First-principles data

Within r²SCAN, a neutral Sn-on-Ge antisite defect (site 6 of 6) in rhombohedral ordered Sn0.25Ge0.75 (space group R3m) (32-atom cell, Ge-rich) is found to have a formation energy E_f of 0.2 eV.